Computed values

Crystal & Space group & Case & Method & Computed min. direct gap [eV] \\
\hline
LiHgBr3 & C2/m & -1% biaxial strain in the (001) plane & sX-LDA & 2.733 \\